DFT results

When the recoil ejection of SiH from the surface of H-modified Si(100) (3.4 H atoms/nm² added to the clean p(2×2) buckled-dimer surface) (kick along the outward normal to the group SiH as a whole, which has 3 Si-Si bonds to the surface and whose Si lies 1.39 Å below the highest atom, 1.18 nm² cell at 0 K) is calculated with PBEsol on r²SCAN geometries (remark: the same calculation in r2SCAN missed its lab check on differences between elements' cohesive energies), the neutral SiH removal energy at frozen geometry is 6.98 eV.
We ran r²SCAN+rVV10 on r²SCAN geometries on the recoil ejection of Si from the surface of clean Si$_{0.5}$Ge$_{0.5}$(100) with the p(2×2) buckled-dimer reconstruction (kick along the outward normal to the Si atom, which has 3 Si-Ge bonds to the surface and lies 0.88 Å below the highest atom, 1.22 nm² cell at 0 K) (remark: not checked against measurements) and found that its vertical dissociation energy for removing a neutral silicon atom at fixed geometry is 6.10 eV.
We ran r²SCAN+rVV10 on r²SCAN geometries on the recoil ejection of Cl from the surface of initially clean Ru(0001) with 1.3 Cl atoms added per nm² (kick along the outward normal to the Cl atom, which has 3 Cl-Ru bonds to the surface and is outermost, 0.76 nm² cell at 0 K) (remark: the same calculation in r2SCAN missed its lab check on differences between elements' cohesive energies) and found that its vertical dissociation energy for removing a neutral chlorine atom at fixed geometry is 4.09 eV.
We ran PBEsol on r²SCAN geometries on the recoil ejection of H from the surface of rearranged form of amorphous SiO2 with OH (kick along the outward normal to the H atom, which has 1 H-O bond to the surface and is outermost, 1.45 nm² cell at 0 K) (remark: not checked against measurements; a learned potential made the glass) and found that its vertical dissociation energy for removing a neutral hydrogen atom at fixed geometry is 5.74 eV.
We ran RPBE on r²SCAN geometries on the recoil ejection of N from the surface of (10$\bar{1}$0) face of AlN with no adsorbed species (kick along the outward normal to the N atom, which has 3 N-Al bonds to the surface and is outermost, 0.93 nm² cell at 0 K) (remark: not checked against measurements) and found that its vertical dissociation energy for removing a neutral nitrogen atom at fixed geometry is 8.42 eV.
We ran r²SCAN+rVV10 on r²SCAN geometries on the recoil ejection of O from the surface of bare α-Al2O3(1-102) (kick along the outward normal to the O atom, which has 3 O-Al bonds to the surface and is outermost, 1.22 nm² cell at 0 K) (remark: not checked against measurements) and found that its vertical dissociation energy for removing a neutral oxygen atom at fixed geometry is 9.62 eV.
We ran RPBE on r²SCAN geometries on the recoil ejection of O from the surface of monoclinic-phase ZrO$_{2}$($\bar{1}$11) without adsorbates (kick along the outward normal to the O atom, which has 2 O-Zr bonds to the surface and is outermost, 1.33 nm² cell at 0 K) (remark: not checked against measurements) and found that its vertical dissociation energy for removing a neutral oxygen atom at fixed geometry is 8.94 eV.
We ran PBEsol on r²SCAN geometries on the recoil ejection of SH from the surface of Ge(100)-(2×1), with one SH and one H on each dimer, and every SH on the same side of the row (kick along the outward normal to the group SH as a whole, which has 1 S-Ge bond to the surface and whose S lies 0.23 Å below the highest atom, 1.28 nm² cell at 0 K) (remark: the same calculation in r2SCAN missed its lab check on differences between elements' cohesive energies) and found that its neutral SH removal energy at frozen geometry is 3.27 eV.